DFT results

Formula & System & Method & Remark & Result \\
\hline
undercoordinated C atom with three Si neighbours near the interface of 4H-SiC/SiO$_2$ on the polar faces of the 4H-SiC & 0.8 Å into the 4H-SiC from interface 2, the C face, (000-1), of 4H-SiC against SiO2, total charge 0, reaction: C-H + HCl → C-Cl + H2 & HISS & one path at one site in one model; not checked against measurements & E$_a$ (forward) 6.77 eV; backward barrier 4.21 eV; reaction energy 2.56 eV \\
a Si dangling bond (backed by three O) near the interface of SiO2 on Si(001) (model 3) & 3.6 Å into the amorphous SiO2 from interface 2, total charge 0, reaction: Si• + HF → Si-F + H & r2SCAN+rVV10 & one path at one site in one model; the released atom ends up bonded, not free; not checked against measurements & E$_a$ (forward) 1.01 eV \\